Calculated properties

## Ru2Pt intermetallic (space group No. 15)
revPBE results
mean atomic volume: 15 A^3/atom